Q: What does PBEsol give for the (11-20) face of SrHOI (P6_3mc) (10.5 Å thick film)?
A: The γ_surf is 0.3 J/m^2.

Q: What does PET-MAD-S 1.6 (machine-learned potential) give for the (001) face of Ca2Pd6Ga (C2/m) (11.7 Å thick film)?
A: The γ_surf is 1.1 J/m^2.

Q: What does MS-B86bl give for the (100) face of orthorhombic CaPbO3 (11.8 Å thick film) (remark: doubtful: it includes the strain energy of another functional's geometry)?
A: The γ_surf is 0.8 J/m^2.

Q: What does PBEsol give for the (010) face of ZrTiN (C2/m) (4.7 Å thick film)?
A: The γ_surf is 2.3 J/m^2.

Q: What does PBEsol give for the (100) face of In4GaN5 (Imm2) (6.9 Å thick film)?
A: The γ_surf is 1.5 J/m^2.

Q: What does PBEsol give for the (100) face of W4Mo (I4/m) (3.5 Å thick film)?
A: The γ_surf is 3.7 J/m^2.

Q: What does r2SCAN give for the (100) surface of beta-PtO2 (Pnnm) (11.2 Å film)?
A: The γ_surf is 2.0 J/m^2.

Task: estimate the HSE06 result for the (110) face of Nb5S2 (I4/mmm) (7.1 Å thick film) (remark: doubtful: it includes the strain energy of another functional's geometry).
Answer: γ_surf 1.6 J/m^2

Q: What does r2SCAN give for the (110) surface of CaLaAuZn (F-43m) (10.3 Å film)?
A: The γ_surf is 0.8 J/m^2.

Q: What does PBEsol give for the (10-10) face of Na3Ba3PBi2 (P-62m) (7.2 Å thick film)?
A: The γ_surf is 0.6 J/m^2.

Q: What does HSE06 give for the (100) surface of Sc2O (I41/amd) (10.9 Å film) (remark: doubtful: it includes the strain energy of another functional's geometry)?
A: The γ_surf is 1.2 J/m^2.

Task: estimate the r2SCAN+rVV10 result for the (100) surface of LaNiSiN (P4/nmm) (3.8 Å film).
Answer: γ_surf 1.6 J/m^2